DFT results

MnWCr4 (space group No. 51) was studied in PET-OMat-S (machine-learned potential), where its heat of formation equals 0.12 eV/atom.
Within DFT-PBEsol, Mn4Co8Sn3Si (space group No. 166) is found to have a lattice parameter a of 4.110 angstrom, a unit-cell parameter c of 40.44 angstrom, a density of 9.057 g cm⁻³ and an average nearest-neighbor distance of 2.442 angstrom.